DFT results

Within DFT (PBEsol), CaIrO3-type Al2O3 (Cmcm, orthorhombic) (at 4.5 GPa) is found to have a CBM effective mass of 0.36 mₑ.